Relaxed structures from a DFT study of one impact of a neutral 50 eV Ar atom on amorphous SiO2 with 1.4 free OH per nm²; incident along the normal, aimed at a point 0.1 Å from the highest Si atom, on a line that passes 1.28 Å from O at the top and 1.96 Å from H 0.1 Å above the top

They can include metastable forms, forms that only their symmetry keeps from distorting, and reference structures, such as a clean host or a free molecule. Many lattices were held, and may come from another functional. Learned potentials proposed many of the starting structures, and made any amorphous part.

A slab after an impact (16 H, 116 O and 58 Si atoms), relaxed in r2SCAN with the first 38 atoms held:
190
Lattice="11.8639 12.0409 0 -12.2324 12.0409 0 0 0 24" pbc="T T F"
H -5.553 8.504 2
H 6.495 8.504 2
H 1.397 2.37 2.221
H -0.609 11.547 2.235
H 1.212 14.411 2.221
H -6.341 16.294 2.189
H 5.707 16.294 2.189
H -0.793 23.588 2.235
O 0.269 11.59 2.618
O 0.085 23.631 2.618
O 0.771 2.226 2.933
O 0.587 14.267 2.933
O -4.071 15.686 3.092
O 7.977 15.686 3.092
H -1.415 4.226 3.212
H -1.599 16.267 3.212
Si -5.477 8.685 3.449
Si 6.571 8.685 3.449
Si -5.627 15.999 3.436
Si 6.421 15.999 3.436
O -4.856 10.182 3.744
O 7.192 10.182 3.744
Si -11.461 12.805 3.654
Si 0.587 12.805 3.654
H 2.94 4.14 3.884
H 2.756 16.181 3.884
Si -2.604 3.98 4.027
Si -2.789 16.021 4.027
O -4.499 7.546 4.092
O -6.972 8.57 4.086
O 5.076 8.57 4.086
O -6.291 14.709 4.147
O 5.757 14.709 4.147
O -4.683 19.587 4.092
O -9.996 12.446 4.21
O 2.052 12.446 4.21
O -5.744 17.223 4.481
O 6.304 17.223 4.481
O -3.287 12.114 4.572
O 8.834 12.141 4.643
O -0.651 12.809 4.642
O -0.445 0.758 4.658
O -2.981 5.375 4.825
O -3.18 17.412 4.827
O -2.332 2.63 4.867
O -2.526 14.662 4.863
Si -4.385 6.187 5.015
Si -4.588 18.233 5.007
O -8.173 10.841 5.093
Si -4.165 10.831 5.064
O 3.85 10.826 5.137
Si 7.893 10.875 5.064
Si -2.136 13.124 5.13
Si 9.974 13.161 5.216
Si 2.733 4.331 5.316
Si -7.793 9.306 5.288
Si 4.251 9.273 5.316
O 2.661 5.927 5.445
Si 2.783 16.417 5.394
O 2.873 18.048 5.393
Si -9.005 12.188 5.484
Si 3.058 12.192 5.485
O 2.849 8.487 5.587
Si 5.143 14.637 5.644
Si -7.035 14.716 5.612
O 2.631 20.595 5.601
O -7.839 13.304 5.749
O 4.222 13.312 5.71
O -3.138 9.868 5.925
O -8.092 15.882 5.903
O 8.858 9.876 5.959
O -5.454 11.11 6.046
O 6.661 11.41 6.02
O 4.189 15.897 5.977
O 1.559 3.593 6.205
Si 2.504 19.22 6.394
Si 2.617 7.153 6.476
O 1.669 15.927 6.532
O -4.586 6.46 6.602
O -6.89 9.001 6.609
O 5.207 9.095 6.626
O -4.904 18.552 6.55
O -1.913 12.896 6.699
O 6.35 14.871 6.698
O -5.955 15.178 6.741
O -9.917 12.015 6.821
O 10.315 13.078 6.787
O 2.197 12.173 6.872
O -4.623 13.081 7.104
O 1.171 7.035 7.224
H -0.815 17.949 7.219
O -2.875 3.222 7.444
O -1.444 17.234 7.412
O 1.273 18.806 7.374
Si -2.971 9.703 7.549
O -3.27 15.114 7.476
O 3.813 7.127 7.601
Si 8.985 9.627 7.585
Si -5.186 11.66 7.572
Si 6.907 11.693 7.609
O 7.863 12.984 7.588
Si -4.792 14.588 7.646
Si 7.551 14.567 7.716
Si 1.243 3.389 7.809
O 3.531 19.293 7.806
Si -1.655 2.21 7.887
Si -2.235 13.901 7.886
O -0.346 3.141 8.003
O -3.18 8.157 8.008
Si 4.854 8.323 8.017
O -3.416 20.108 8
Si -4.362 7.042 8.104
Si -7.121 8.427 8.09
O -1.59 10.292 8.138
Si -4.641 19.036 8.073
O 7.7 10.414 8.191
O -4.176 10.569 8.201
Si 1.747 15.803 8.193
O -1.866 22.239 8.192
O 1.981 2.05 8.4
Si -10.291 12.443 8.363
Si 1.792 12.58 8.404
O -0.975 14.738 8.408
O 1.647 4.794 8.577
O -5.789 7.705 8.598
O 6.217 7.696 8.619
O 5.716 12.141 8.64
O 1.978 14.231 8.588
Si 1.085 6.339 8.7
Si -1.086 16.34 8.716
O 2.815 16.984 8.72
O -11.765 11.894 8.803
O -6.202 12.009 8.8
O 0.251 12.146 8.776
Si 2.181 18.501 8.755
O 4.192 9.425 9.008
O -7.756 9.539 9.021
O -2.84 12.898 8.974
O 0.514 16.547 8.999
O -4.285 17.784 9.039
O -3.98 5.91 9.205
O -5.104 14.671 9.204
O 7.194 14.935 9.228
Si -0.681 10.914 9.337
O 9.839 13.489 9.255
O -0.4 6.281 9.363
O 2.747 11.718 9.401
O -9.157 11.824 9.355
Si -0.901 22.763 9.419
O 1.897 7.423 9.633
O 0.277 9.701 9.791
O 1.808 19.426 9.949
O -2.091 16.611 9.958
O -0.013 21.54 9.961
Si 3.579 10.481 10.085
Si -8.443 10.563 10.12
Si 6.042 12.221 10.282
O 7.643 11.792 10.354
Si 9.132 12.55 10.394
Si -3.539 17.253 10.4
Si 1.233 8.621 10.535
O 10.281 11.389 10.55
Si -5.949 12.039 10.452
Si -3.023 12.332 10.467
O -1.648 11.442 10.596
O -4.413 11.48 10.698
Si -3.783 5.718 10.825
Si -4.707 14.554 10.775
Si 7.397 14.696 10.819
O 4.849 11.235 10.858
Si 1.087 20.701 10.939
Si -0.63 6.366 10.993
O 2.532 9.561 11.004
O -9.485 9.733 10.988
O -7.173 11.133 11.002
O 6.055 13.702 11.036
O -2.243 6.155 11.212
O -5.935 13.52 11.191
O -3.336 13.753 11.241
O -4.464 16.113 11.181
O -4.195 4.19 11.339
O 8.675 13.808 11.382
O -3.276 18.489 11.395
O -4.823 6.751 11.517
O 0.152 7.76 11.465
O 0.167 5.197 11.797
H -0.267 4.337 11.888
H -3.801 18.606 12.196
O 0.555 20.1 12.232
H -5 6.684 12.464
